We ran r²SCAN+rVV10//rev-vdW-DF2 on the elementary step *AlCl → *Al + *Cl on Ru(0001) (remark: this method puts whole depositions too far uphill) and found that its reaction energy (each species adsorbed separately) is 0.08 eV.
We ran r²SCAN+rVV10 on the reaction Mo(NtBu)2(NMe2)2 → Mo(NtBu)2(NMe2)* + NMe2* (Mo(NtBu)2(NMe2)2 = bis(tert-butylimido)bis(dimethylamido)molybdenum) at a full inhibitor layer of (dimethylamino)trimethylsilane (bound by SiMe3(NMe2) → SiC5H14N* + ½ H2; 2.0 per nm²) on clean molybdenum (110) surface (simulation cell cross-section 1.54 nm²) (remark: not checked against measurements; a product has no bond to the surface, and might desorb; the inhibitors move aside, over an unknown barrier) and found that its reaction energy (from the separated reactants to the adsorbed products) is -0.05 eV.
We ran rev-vdW-DF2//r²SCAN+rVV10 on the reaction F* + HfCp(NMe2)3 → NMe2* + Hf(C5H5)F(NMe2)2 (HfCp(NMe2)3 = (cyclopentadienyl)tris(dimethylamido)hafnium) on amorphous SiO2 with 4.1 × 10¹⁴ F atoms/cm² (simulation cell cross-section 1.45 nm²) (remark: not checked against measurements; one patch of a glass that a learned potential made; the slab has a lower form) and found that its reaction energy (from the separated reactants to the adsorbed products) is -1.14 eV, its reaction energy (from the separated reactants to the separated products) is -0.62 eV and its desorption energy of the gaseous product is 0.52 eV.